DFT results

| Compound | Symmetry | Method | Direction-averaged hole mass m$_h$ (harmonic mean) [m₀] | G$_{VRH}$ [GPa] | Young's modulus E in the Hill approximation [GPa] | Elastic constant C$_{11}$ [GPa] | Elastic constant C$_{12}$ [GPa] |
|---|---|---|---|---|---|---|---|
| GaSbSe$_4$ | P-42c, No. 112 | optB88-vdW | 0.578 | 5.46 | 14.65 | 42.18 | 0.51 |